Computed values

Calculations on an In atom (with a share of the trapped electrons; neighbours O at 2.11, 2.19, 2.34 and 2.43 Å; H at 2.22 Å; nearest metal Ga at 2.60 Å; 2.13 Å from the defect) at an O vacancy holding one H (charge -1; as H on metal; the missing O was bonded to 1 In, 1 Ga and 1 Zn; nearest metals Ga at 1.7 Å, In at 2.1 Å, Zn at 2.5 Å, Ga at 2.9 Å and Ga at 3.1 Å) in amorphous In-Ga-Zn oxide (In:Ga:Zn = 1:2:1) with r2SCAN (remark: such values missed their lab check, which had only other elements; a learned potential made the glass; it may ionize in a larger cell; metals trap two of the electrons, and in HSE06 such forms are almost never as stable as charge +1) yield a ¹¹⁵In nuclear quadrupole coupling constant (C_Q) of -369 MHz and a quadrupolar asymmetry of 0.34.

Calculations on interstitial Mo in monoclinic HfO2 (space group P21/c) (net spin 1 μB at charge +3 and 2 μB at charge +2, in a metastable form at charge +2) with DD-r2SCAN (remark: a lower electronic state was found; such barriers missed their lab check, and real ones can be far lower) yield a Marcus barrier for electron capture in charge state +3 of 0.44 eV.

Calculations on Ag2Sc (space group I4/mmm) (structure optimized with r2SCAN) with HSE06 yield an average Fermi velocity of 7.83 ×10⁵ m/s.

With TASK, we obtain for a Si vacancy near the interface of SiO2 on 4H-SiC(11-20) (2.3 Å into the 4H-SiC from interface 1) (remark: one site in one model; shallow levels aren't counted; the defect moves or rebonds away from this site; a broken-symmetry spin state) a stable charge state q at EF = EV (4H-SiC) of 2 e and an equilibrium defect charge with EF aligned to the bottom of the conduction band of 4H-SiC of -3 e.

Calculations on gaseous BH2(OEt) (name: ethoxyborane) with binary-encounter-Bethe (BEB) theory on Hartree-Fock orbitals with an ωB97M-V threshold (remark: not checked against measurements) yield a total EI cross section (100 eV) of 8.89 Å², a total EI cross section (200 eV) of 7.21 Å², a total EI cross section (500 eV) of 4.30 Å² and a total EI cross section (1000 eV) of 2.62 Å².

With optB88-vdW//rev-vdW-DF2, we obtain for the reaction Ru(acac)2(CO)* → Ru(acac)(CO)* + acac* on Ru(0001) (acac: acetylacetonate) (remark: this method puts whole depositions too far uphill) a reaction energy with each species adsorbed separately of -0.23 eV.

Calculations on the aqueous cleavage of the Zn-O bond of Zn(OH)(H2O)2-OGa(OH)2(H2O) (a cluster model of an oxide of In, Ga, Zn or Sn, such as IGZO or ITO) by oxalic acid (explicit solvation by 3 further H2O, 1 mol dm⁻³ etchant, mechanism in which the metal first coordinates the new ligand) with PBE0-D3(BJ)/SMD//B3LYP-D4 (remark: this method missed its lab check; the change with temperature is unreliable; the metal has fewer neighbors than in many solids, so may react far more easily than its film; the metal may hold too few waters; ωB97M-V's barriers on metals are below measured ones; forms with a further bridge, which can be much lower, were left out) yield a log10 of the per-bond transition state theory rate in s⁻¹ at 80 °C in 1 M etchant of 9.0.

Calculations on an O atom (neighbours Ga at 1.82 Å (which has 4 O), Zn at 2.03 Å (3 O), In at 2.12 Å (5 O); 3.04 Å from the defect) at an O vacancy (charge +1; the missing O was bonded to 1 Ga and 2 Zn; nearest metals Ga at 1.5 Å, Zn at 1.8 Å, Zn at 2.1 Å, Zn at 3.4 Å and Ga at 3.6 Å) in amorphous InGaZnO4 of low density (5.24 g/cm³) with r2SCAN (remark: a learned potential made the glass; this form is never the stable one in HSE06) yield a s-channel spin population in the atom's projector augmented-wave sphere of 0.009 electrons and a p-projected spin density integrated over the atomic PAW sphere of 0.057 electrons.

With r2SCAN, we obtain for B-doped wurtzite AlN with B on 16.7% of cation sites (film orientation (0001), -1% biaxial strain, single quasi-random Al40B8N48 supercell, lowest unconstrained path located for switching 48 formula units) (remark: not checked against measurements) a ferroelectric switching barrier of 80.2 meV per formula unit.

Calculations on the reaction B-N + H2O → B-OH + H-N of one molecule with one B-N bond in H-containing amorphous SiBCN (8 at.% H, simulated as Si28B24N54C8H10) (for cleavage of one 1.46 Å bond selected for a low saddle-point energy, between the attacked B (bonded to 2 N, 1 C) and the leaving N (bonded to 1 B, 2 Si, at 109° and 114° to the bond)) with PBE0-D3(BJ) on r2SCAN+rVV10 geometries (remark: barely checked against measurements; the glass is a bond-switching model; this glass's gap and easiest reactions may be those of defects; probably about 0.2 eV too low, to judge by coupled cluster on molecules; the attacked bond doesn't fully break) yield a barrier height ΔE‡ relative to the infinitely separated molecule and glass of 0.11 eV and an activation barrier ΔE‡ referenced to the molecule's most stable precursor state at the bond of 0.81 eV.

Calculations on N atom adsorbed on Ir(111) at a F precoverage of 13.6 nm⁻² (surface cell area 1.03 nm²) with optB88-vdW//rev-vdW-DF2 (remark: the same calculation in rev-vdW-DF2 missed its lab check on clean surfaces) yield an energy of formation from NH3(g) and H2(g) of 1.68 eV and a ΔE_ads relative to the clean surface (positive = weaker adsorption) of 1.17 eV.

With rev-vdW-DF2//r2SCAN+rVV10, we obtain for the etch step *Al + *OH + HF(g) + HF(g) → *Al-F + HF(g) + H2O(g) (HF turning OH into H2O, with a second HF as the proton's relay) on (0001)-oriented AlN whose top aluminum layer is 75% OH-capped and 25% H2O-capped (1.00 nm² surface cell) (remark: not checked against measurements; a higher saddle may lie on the way; other bonds change too; the polar slab has an unscreened field; the saddle covers only a later part of the step; the saddle covers only part of the step; the surface is metastable, as it has a lower form) an E(TS) − E(adsorbed products) of 0.70 eV.

Calculations on an Al atom (bonded to F and 2 C, and to O of the surface) of intact adsorbed AlMe2F on hydroxylated (0001) surface of α-Al2O3 with a bridging OH density of 15.3 nm⁻² (adsorbed at a surface density of 0.73 × 10¹⁴ per cm²) with r2SCAN+rVV10 yield an aluminum–fluorine bond length of 1.72 Å, an aluminum–carbon bond length of 1.97 Å, a bond length between adsorbate Al and surface O of 1.89 Å and a height along the surface normal, measured from the adsorbate-free slab's topmost heavy atom of 2.0 Å.

With ωB97X-D3(BJ), we obtain for the gas-phase ligand exchange Si(CH3)3(N(CH3)2) + Zn(C2H5)2 → Si(CH2CH3)(CH3)3 + Zn(N(CH3)2)(C2H5) an activation entropy at 298 K and 1 bar relative to the separated reactants on the singlet surface of -230.6 J/(mol K) and a ΔZPE‡ (singlet, relative to separated reactants) of 9.4 kJ mol⁻¹.

Calculations on the gas-phase dissociative electron attachment e⁻ + Si(NMe2)(OH) → Si(OH)⁻ + NMe2 with PBE0-D3(BJ)//ωB97X-D3(BJ) (remark: not checked against measurements) yield a thermochemical threshold at 0 K of 3.35 eV.

Calculations on the gas-phase dissociative electron attachment e⁻ + ReO(NMe2) → ReO⁻ + NMe2 with B2GP-PLYP-D3(BJ)//ωB97X-D3(BJ) (remark: not checked against measurements) yield a thermochemical threshold at 0 K of 2.63 eV.

With r2SCAN+rVV10, we obtain for the reaction MoCl4* + H2 → MoHCl3* + HCl on amorphous TiO2 with 4.1 OH per nm², carrying the product of O-H* + MoCl5 → O-MoCl4* + HCl (1.46 nm² cell) (remark: not checked against measurements; one patch of a glass that a learned potential made) a transition-state energy relative to the adsorbed state of 1.22 eV, an energy of the transition state with respect to the separated reactants of 1.10 eV, a ΔE_rxn (separated reactants → adsorbed products) of 0.98 eV, a ΔE, separated reactants → separated products of 1.55 eV, a ΔE_rxn (separated reactants → separated products, surface annealed) of 1.15 eV and a desorption energy E_des of the gas-phase product of 0.57 eV.

Calculations on the conversion of adsorbed MoF2 and adsorbed hydrogen into adsorbed MoF and adsorbed HF on Mo(111) with RPBE//rev-vdW-DF2 yield an activation barrier with respect to the separately adsorbed reactants of 1.71 eV.

With r2SCAN + T-matrix and Boltzmann transport, we obtain for Na incorporated on the Ga sublattice in zinc-blende gallium(III) arsenide (space group F-43m) (q = -2, n_def = 1 × 10²⁰ cm⁻³, no scattering by free carriers) (remark: this method missed its lab check on dopants that give free carriers; the defect's scattering is probably a little low) a lattice thermal conductivity κL at room temperature including only the force-constant perturbation of the defect of 19.1 W m-1 K-1.

With scalar-relativistic LDA, we obtain for an isolated pair of neutral Co and Tc atoms (lowest electronic state found, relative to the separate atoms) (remark: not checked against measurements) a pair interaction energy at an interatomic distance of 2 Å of -4.302 eV.

With r2SCAN, we obtain for Mg on Ti's site in tetragonal SrTiO3 (space group I4/mcm) (charge -2, atom: O with 1 Ti at 1.84 Å, 1 Mg at 2.03 Å and 4 Sr at 2.60 to 2.87 Å, 2.0 Å from the defect) a ground-state Bader charge of O of -1.33 e and a defect-induced change in the Bader charge on oxygen of -0.02 e.

Calculations on HfCl4 adsorbed on a full inhibitor layer of acetylacetone (enol) (bound by Hacac + OH* → C5H7O2* + H2O; 2.8 per nm²), less one molecule per cell, on wurtzite-type CoO(0001) surface with a bridging OH coverage of 5.7 nm⁻² (model of the native oxide of Co) (A = 1.40 nm², P = 10 Pa) with transition-state theory on optB88-vdW//r2SCAN+rVV10 (remark: not checked against measurements; this method nearly closes the oxide's gap; with estimated vibrations) yield a log10 of the equilibrium site occupancy (fraction of sites) by the intact molecule at 250 °C, neglecting reactions of 0.0.

With r2SCAN+rVV10, we obtain for Si dangling bond with two Si and one O back bonds near the Si(001)/SiO2 interface (1.2 Å into the Si from interface 1, total charge 0, reaction: Si-H + HF → Si-F + H2) (remark: one path at one site in one model; the reactants have a lower arrangement; not checked against measurements) an IS energy vs. isolated neutral passivated site + HF(g) of -0.20 eV.

Calculations on a Zr atom (bonded to 7 O at 2.06 to 2.45 Å; 2.1 Å from the defect's centre; 0.5 Å into the amorphous ZrO2 from the interface) at an O vacancy (charge +2; 0.6 Å into the amorphous ZrO2 from the interface) in a stack of amorphous ZrO2 on an amorphous Al2O3 substrate with PBEsol ΔSCF on HSE06 geometries (remark: atoms' shifts narrowly missed their lab check; one small model of the interface; includes a wider rearrangement of the stack) yield a change in the same atom's Zr 3d binding energy on introducing the defect of 0.74 eV, an initial-state contribution to the Zr 3d core-level shift relative to the same atom without the defect of 0.85 eV and a screening part of the defect-induced Zr 3d core-level shift (same atom, with vs. without the defect) of -0.11 eV.